Simulation summary

## Sr2SnO2SeS (Cm), (100) biaxial strain, ε∥ = +1%, ε⊥ = 0
PBEsol results
strain energy: 1.728 meV/atom
avg. in-plane stress (+ = tension): 1.323 GPa

## SrYAgSe3 (Cmcm)
BEEF-vdW results
enthalpy of formation: -1.5 eV atom⁻¹